DFT results

CaRhSn in Pnma
functional: DFT (r2SCAN)
optical dielectric constant (real part, 633 nm): -6.8
imaginary part of the dielectric function at 633 nm: 11

ScZr4As5 in Immm
functional: DFT (r2SCAN)
optical dielectric constant (real part, 633 nm): 3.9
imaginary part of the dielectric function at 633 nm: 9.2

Mg3IrPd2 in Cmmm
functional: DFT (r2SCAN)
optical dielectric constant (real part, 633 nm): -9.2
imaginary part of the dielectric function at 633 nm: 17

Ba4Pd3Ga in Pmm2
functional: DFT (r2SCAN)
optical dielectric constant (real part, 633 nm): 0.24
imaginary part of the dielectric function at 633 nm: 11

HgMnF2 in R-3m
functional: r2SCAN+U+rVV10
optical dielectric constant (real part, 633 nm): 2.3
imaginary part of the dielectric function at 633 nm: 11

Y4AuSeS2 in P2/m
functional: DFT (r2SCAN)
optical dielectric constant (real part, 633 nm): -1.6
imaginary part of the dielectric function at 633 nm: 9.8

Sc3Zr2Al3 in Immm
functional: DFT (r2SCAN)
optical dielectric constant (real part, 633 nm): -2.7
imaginary part of the dielectric function at 633 nm: 23

Au8Ga2Sn in C2/m
functional: DFT (r2SCAN)
optical dielectric constant (real part, 633 nm): -16
imaginary part of the dielectric function at 633 nm: 18

Ca4Zn3Ga in R-3m
functional: DFT (r2SCAN)
optical dielectric constant (real part, 633 nm): -4.9
imaginary part of the dielectric function at 633 nm: 11

MoFeSb in F-43m
functional: DFT (r2SCAN)
optical dielectric constant (real part, 633 nm): 3.0
imaginary part of the dielectric function at 633 nm: 35

Ba4Se3Br in I4/mmm
functional: r2SCAN+rVV10
optical dielectric constant (real part, 633 nm): 2.5
imaginary part of the dielectric function at 633 nm: 0.13

vanadium aluminum carbide in R3m
functional: DFT (r2SCAN)
optical dielectric constant (real part, 633 nm): 8.7
imaginary part of the dielectric function at 633 nm: 18

Y2FeCoSi2 in P-4m2
functional: DFT (r2SCAN)
optical dielectric constant (real part, 633 nm): -1.4
imaginary part of the dielectric function at 633 nm: 12

NiCoTe4 in P2/m
functional: r2SCAN+rVV10
optical dielectric constant (real part, 633 nm): -3.8
imaginary part of the dielectric function at 633 nm: 24

La2Au7Al12 in P-3
functional: DFT (r2SCAN)
optical dielectric constant (real part, 633 nm): -2.6
imaginary part of the dielectric function at 633 nm: 26

Ba3Cu3Si2 in R-3m
functional: DFT (r2SCAN)
optical dielectric constant (real part, 633 nm): 3.6
imaginary part of the dielectric function at 633 nm: 13

cerium in Cmcm
functional: DFT (r2SCAN)
optical dielectric constant (real part, 633 nm): -12
imaginary part of the dielectric function at 633 nm: 34

Ca2Ni3AgAs4 in P-4m2
functional: DFT (r2SCAN)
optical dielectric constant (real part, 633 nm): -5.3
imaginary part of the dielectric function at 633 nm: 8.1

Rh2AuZn3 in P4/mmm
functional: DFT (r2SCAN)
optical dielectric constant (real part, 633 nm): -6.7
imaginary part of the dielectric function at 633 nm: 19

MgIn4Ga in Pmmm
functional: DFT (r2SCAN)
optical dielectric constant (real part, 633 nm): -39
imaginary part of the dielectric function at 633 nm: 21

Zr10Sn3Sb3 in P-62m
functional: DFT (r2SCAN)
optical dielectric constant (real part, 633 nm): 1.4
imaginary part of the dielectric function at 633 nm: 18

Zr2MoB6 in P6/mmm
functional: DFT (r2SCAN)
optical dielectric constant (real part, 633 nm): -1.2
imaginary part of the dielectric function at 633 nm: 14

Ti3Cu4Si6 in I4/mmm
functional: DFT (r2SCAN)
optical dielectric constant (real part, 633 nm): 3.9
imaginary part of the dielectric function at 633 nm: 24

VW in Cmmm
functional: DFT (r2SCAN)
optical dielectric constant (real part, 633 nm): -1.4
imaginary part of the dielectric function at 633 nm: 25

LaY3Au2 in Pmc2_1
functional: DFT (r2SCAN)
optical dielectric constant (real part, 633 nm): -3.9
imaginary part of the dielectric function at 633 nm: 18

PdBiSb in Pmn21
functional: r2SCAN+rVV10
optical dielectric constant (real part, 633 nm): -6.4
imaginary part of the dielectric function at 633 nm: 32

Sr2MgPd4Ge3 in P-4m2
functional: DFT (r2SCAN)
optical dielectric constant (real part, 633 nm): -8.1
imaginary part of the dielectric function at 633 nm: 10

Co2NiInC in P4/mmm
functional: DFT (r2SCAN)
optical dielectric constant (real part, 633 nm): 2.3
imaginary part of the dielectric function at 633 nm: 16

HfZr2C2 in C2/c
functional: DFT (r2SCAN)
optical dielectric constant (real part, 633 nm): 3.4
imaginary part of the dielectric function at 633 nm: 17

Bi3SbAs4 in Pm-3m
functional: r2SCAN+rVV10
optical dielectric constant (real part, 633 nm): -50
imaginary part of the dielectric function at 633 nm: 13

Sr2MgAg3Al4 in P-4m2
functional: DFT (r2SCAN)
optical dielectric constant (real part, 633 nm): -13
imaginary part of the dielectric function at 633 nm: 12

Pt6AuSn in P4/mmm
functional: DFT (r2SCAN)
optical dielectric constant (real part, 633 nm): -7.3
imaginary part of the dielectric function at 633 nm: 27